{"formula": "MgY2", "sg": "Cmcm, #63", "case": "(001) facet, t_film = 8.1 Å", "xc": "r2SCAN+D3(BJ)-ATM", "surface energy [J/m2]": 1.14}
{"formula": "BPd2", "sg": "Pnnm, #58", "case": "(110) facet, t_film = 6.9 Å", "xc": "r²SCAN", "surface energy [J/m2]": 1.46}
{"formula": "BaCaSi", "sg": "Pnma, #62", "case": "(100) facet, t_film = 8.4 Å", "xc": "PBEsol", "surface energy [J/m2]": 0.90}
{"formula": "FrLuSe2", "sg": "R-3m, #166", "case": "(11-20) facet, t_film = 8.2 Å", "xc": "r2SCAN+rVV10", "surface energy [J/m2]": 0.57}
{"formula": "ZrAg4", "sg": "Immm", "case": "(001) surface, 14.5 Å film", "xc": "HISS", "remark": "doubtful: it includes the strain energy of another functional's geometry", "surface energy [J/m2]": 0.82}
{"formula": "BaCuFS", "sg": "P4/nmm, #129", "case": "(100) facet, t_film = 4.0 Å", "xc": "r2SCAN+D4+SOC", "remark": "doubtful: it includes the strain energy of another functional's geometry", "surface energy [J/m2]": 0.72}
{"formula": "Ni3InBi", "sg": "P-6m2", "case": "(11-20) surface, 4.3 Å film", "xc": "PBEsol", "surface energy [J/m2]": 0.87}
{"formula": "Tb2Co2Al", "sg": "Immm", "case": "(100) surface, 8.1 Å film", "xc": "PET-OMat-S (machine-learned potential)", "surface energy [J/m2]": 1.25}
{"formula": "OPdSc3", "sg": "Cmcm, #63", "case": "(110) facet, t_film = 6.4 Å", "xc": "SevenNet-l3i5 (machine-learned potential)", "surface energy [J/m2]": 0.79}
{"formula": "FeB-type GeZr", "case": "(001) facet, t_film = 13.4 Å", "xc": "PBEsol", "surface energy [J/m2]": 1.60}
{"formula": "AgBiMg", "sg": "F-43m, #216", "case": "(110) facet, t_film = 21.1 Å", "xc": "PET-OMat-S (machine-learned potential)", "surface energy [J/m2]": 0.45}
{"formula": "V7Rh", "sg": "I4/mmm", "case": "(100) surface, 8.4 Å film", "xc": "r²SCAN", "surface energy [J/m2]": 2.81}